We ran r2SCAN+rVV10 on an unsupported (10-10) slab of corundum-type α-Ga2O3 (space group R-3c) containing 3 cation layers (Miller indices referred to a 5.0 × 5.0 × 13.4 Å cell, clean surface) (remark: not checked against measurements; the film left that phase as it relaxed, and what it became depends on the search) and found that its mean d(M–O_2c) on the lower-E_vac face is 1.80 Å, its mean Bader charge on O atoms coordinated by 2 cations on the lower-vacuum-level face is -1.21 e, its mean d(M–O_3c) on the lower-E_vac face is 1.91 Å, its mean Bader charge on O atoms coordinated by 3 cations on the lower-vacuum-level face is -1.28 e, its mean d(M–O_4c) on the lower-E_vac face is 1.99 Å and its mean Bader charge on O atoms coordinated by 4 cations on the lower-vacuum-level face is -1.32 e.

When aluminum at a substitutional site paired with selenium at a substitutional site (AlSi–SeSi) in elemental silicon (Si) (M_tot = 0 μ_B at q = +1, M_tot = 1 μ_B at q = 0) is calculated with DD-r2SCAN, the (0/+) CTL above the VBM is 0.86 eV and the (0/+) CTL below the CBM is 0.29 eV.

We ran binary-encounter-Bethe (BEB) theory on Hartree-Fock orbitals with an ωB97M-V threshold on gaseous GaCl2(NH3) (name: amminedichlorogallium) (remark: this method missed its lab check) and found that its maximum total electron-impact ionization cross section is 12.3 Å².

When the reaction of Pt(CH3)(OH)(CO)2 with H2O to form Pt(OH)2(CO)2 and CH4 in the gas phase is calculated with ωB97X-D3(BJ), the d(Pt-C) for the reacting bond of reactant 1 is 2.06 Å, the MBO(Pt–C) for the reacting bond in the first reactant is 0.90, the Hirshfeld stockholder charge of the first reactant's platinum atom is 0.32 e, the internuclear distance of the reacting H–O bond in the second reactant is 0.96 Å and the Mayer bond order of the reacting H-O bond in the second reactant is 1.00.